{"formula": "C2H2 adsorbed on the Rh(111) surface", "xc": "r²SCAN+rVV10//rev-vdW-DF2", "remark": "the same calculation in rev-vdW-DF2 missed its lab check on binding energies; the slab's lower magnetic state isn't used", "adsorption Gibbs free energy ΔG_ads(T, p) at T = 200 °C and p = 10 Pa, harmonic approximation [eV]": -1.91, "adsorption Gibbs free energy ΔG_ads(T, p) at T = 300 °C and p = 10 Pa, harmonic approximation [eV]": -1.66, "adsorption Gibbs free energy ΔG_ads(T, p) at T = 400 °C and p = 10 Pa, harmonic approximation [eV]": -1.40}
{"formula": "clean GaN(0001)-(2×2) with Ga adatoms", "case": "reaction H2O(g) → OH* + H* (dissociative adsorption; OH goes to the Ga rest atom and H to the Ga adatom) at an adatom and the nearest rest atom (bare Ga and bare Ga), 1.05 nm² supercell", "xc": "RPBE//r²SCAN+rVV10", "remark": "r2SCAN+rVV10 missed its lab check on barriers", "activation barrier relative to the adsorbed state [eV]": 0.64, "ETS relative to separated reactants [eV]": -0.02, "activation energy of the reverse reaction [eV]": 0.97}
{"formula": "freestanding (101)-oriented ZrO2 thin film 8 cation layers thick, cut from the ferroelectric orthorhombic Pca2_1 phase", "case": "polar axis c, in-plane lattice relaxed, with areas as cut, with 1 × (OH⁻ added on the positive face and H⁺ added on the negative face) per 37 Å² cell", "xc": "r²SCAN on r²SCAN+rVV10 geometries", "remark": "not checked against measurements; sensitive to the arrangement of H", "vacuum level offset ΔE_vac (positive polar face minus negative polar face) [eV]": -0.08}
{"formula": "Mo(110) slab with a p(2×1) array of O adatoms in threefold-coordinated hollows (½ monolayer)", "case": "surface Mo atom (bonded to 2 O, H and 10 Mo; 1.1 Å below the adsorbate-free surface's top heavy atom; one of 2 alike) beside the adsorbed product of the step H2 → H* + H* (H2 dissociates at a bond to H), surface coverage 0.89 nm⁻²", "xc": "r²SCAN+rVV10", "remark": "the product may have lower forms", "Mo-O bond length (min) [Å]": 2.04, "maximum Mo–O bond length [Å]": 2.06, "length of the Mo–H bond [Å]": 2.05, "min. Mo-Mo bond distance [Å]": 2.65, "longest Mo–Mo bond length [Å]": 3.18}
{"formula": "Al(CH3)ClI* ⟶ Al(CH3)Cl* + I* at the Al-terminated (110) facet of γ-phase TiAl", "xc": "rev-vdW-DF2", "remark": "this method puts whole depositions too far uphill", "energy change of the surface reaction, each species adsorbed on its own [eV]": 0.02}
{"formula": "amorphous hydrogenated silicon carbonitride (a-SiCN:H) containing 21 at.% hydrogen (Si46N32C26H28 model)", "case": "reaction Si-N + H2O → Si-OH + H-N of one molecule with one Si-N bond, one site selected as typical, initial bond length 1.79 Å, attacked Si linked to 3 N and 1 C, leaving-group N to 3 Si at 116° and 120° to the bond being broken", "xc": "r²SCAN+rVV10", "remark": "the glass is a bond-switching model; this glass's gap and easiest reactions may be those of defects; the attacked bond doesn't fully break", "zero-point energy correction to the reaction energy (relative to the free gas and the empty glass) [eV]": 0.14}
{"formula": "gaseous trimethyl(methylcyclopentadienyl)platinum (Pt(MeCp)Me3)", "case": "C atom (bonded to 3 H and C), isolated-molecule calculation", "xc": "RPBE ΔSCF on r²SCAN+rVV10 geometries", "remark": "its lab check passed, but lacked some of these elements", "C 1s BE (vs. E_vac, one-point calibration to experiment) [eV]": 290.73, "C 1s binding energy shift relative to C bonded to 4 H in gas-phase CH4 [eV]": -0.11}
{"formula": "Br-adsorbed Ru(0001) (θ = 15.9 Br/nm², initially adsorbate-free surface)", "case": "0.76 nm² supercell", "xc": "RPBE//r²SCAN+rVV10", "remark": "a rebuilt layer, which a real surface needn't reach; r2SCAN+rVV10 missed its lab check on level shifts", "Φ [eV]": 5.93, "ΔΦ relative to the unmodified surface [eV]": 1.13}
{"formula": "non-crystalline In–Ga–Zn oxide with [In]:[Ga]:[Zn] = 2:1:2", "case": "Ga atom (neighbours O at 1.86, 1.87 and 1.87 Å; nearest metal In at 3.04 Å; 1.59 Å from the defect) with the most spin in its sphere at an O vacancy (charge +1; the missing O was bonded to 2 Ga and 1 Zn; nearest metals Ga at 1.6 Å, Zn at 2.2 Å, Ga at 2.7 Å, Zn at 2.9 Å and Ga at 3.4 Å)", "xc": "r²SCAN", "remark": "a learned potential made the glass; this form is never the stable one in HSE06", "spin-up minus spin-down s-electron count in the atomic PAW sphere [electrons]": 0.120, "np↑ − np↓ within the atomic PAW sphere [electrons]": 0.117, "spin-up minus spin-down d occupation in the atom's PAW sphere [electrons]": 0.004}
{"formula": "TS3 for Si–Ge bond cleavage in SiH2F-GeH3 (SiGe cluster model) by aqueous HF2⁻", "case": "3 further explicit waters, etchant at 1 mol/L, associative path; at this point: Si-F forms and H transfer", "xc": "ωB97M-V/SMD//B3LYP-D4", "IAO-derived charge of the silicon center [e]": 1.49, "intrinsic atomic orbital (IAO) charge of the departing germanium [e]": -0.39, "Si-F WBO (bond being formed)": 0.14}
{"formula": "AlYGe", "sg": "#63", "case": "r2SCAN-relaxed structure, a < c < b", "xc": "HSE", "average Fermi velocity [×10⁵ m/s]": 8.40}
{"formula": "a-Al3O3N", "case": "one Ar atom, at one supercell's bottleneck, ringed by 6 Al, 1 N and 5 O atoms and centred 1.33 Å from the nearest atom of the empty host, with a closest Ar–O contact of 2.58 Å", "xc": "PBE0-D3(BJ) on r²SCAN+rVV10 geometries", "remark": "not checked against measurements; a learned potential made the glass; bonds of the glass change; a lower path may be missing", "Ea for permeation (highest transition state on the easiest route through the glass vs. the free gas) [eV]": 5.80, "percolation barrier for diffusion through the glass, measured from the deepest site [eV]": 3.58}